First-principles data

crystal & system & functional & distance between Cu and its 4 nearest O neighbours [Å] & distance between Cu and its 4 nearest Mg neighbours [Å] \\
\hline
magnesium oxide MgO & interstitial copper, charge state +1 & DFT-PBEsol & 1.95 & 2.18 \\